Calculated properties

Task: estimate the SevenNet-0 (machine-learned potential) result for Sr3Hf2ZrO9 (P-3m1) (remark: without LO-TO splitting).
Answer: highest zone-center phonon 817 cm⁻¹

Task: estimate the DFT-PBEsol result for cubic MgLiBi (F4̄3m).
Answer: volume 22.6 Å³ per atom

Task: estimate the DFT-PBEsol result for B2 nickel monoaluminide (Pm3̄m) (+2.4% uniaxial strain along [001]).
Answer: lowest optical phonon at the zone centre (negative if imaginary) 298.6 cm⁻¹

Task: estimate the AM05 result for monoclinic GeSn₂N₄ (P2₁/m).
Answer: volume 15.5 Å³ per atom

Q: What does DFT-PBE give for rhombohedral PbCdSeTe (R3m) (-1.5% biaxial strain in the (0001) plane)?
A: The energy relative to the unstrained cell is 2.990 meV/atom and the mean in-plane stress, positive in tension is -1.065 GPa.

Q: What does SevenNet-0 (machine-learned potential) give for monoclinic SnSiGe₂ (Pm) (-1.5% biaxial strain in the (100) plane)?
A: The energy relative to the unstrained cell is 2.342 meV/atom and the mean in-plane stress, positive in tension is -0.997 GPa.

Q: What does MACE-MPA-0 (machine-learned potential) give for monoclinic TaMoPt₄Si₆ (Pm) (-1.6% uniaxial strain along [001])?
A: The volume is 15.0 Å³ per atom.

Task: estimate the DFT-PBE result for tetragonal Ni₄Hf₄Ge₇ (I4/mmm).
Answer: lattice constant a 13.23 Å and lattice constant c 5.267 Å